DFT-HSE06 run on orthorhombic ordered Si₀.₅Sn₀.₅ in Imm2, uniaxial strain ε = -1.5% along [001] finished: theoretical smallest direct gap = 0.534 eV
PET-OMat-S (machine-learned potential) run on SnB2TiS6 in R-3, -0.5% biaxial strain in the (0001) plane finished: frequency of the lowest Γ-point optical mode (negative values denote imaginary frequencies) = 32.34 cm⁻¹
DFT-PBEsol run on tetragonal Al₂RhV₅ in P-4m2 (remark: without LO-TO splitting) finished: top zone-centre optical mode = 391 cm⁻¹
DFT-HSE06 run on orthorhombic ZnNiLa₂ in Amm2, +3% (001) biaxial strain finished: theoretical E_gap = 0.00 eV